Calculated properties

| crystal | system | method | remark | segregation energy at the most favourable site relative to the corresponding bulk NiAl site, negative if bound [eV] |
|---|---|---|---|---|
| Mo on the Ni site at the Σ3 (111)[1-10] symmetric tilt grain boundary of CsCl-type NiAl | 1.76 solute atoms per nm² | r2SCAN meta-GGA | not checked against measurements | -0.27 |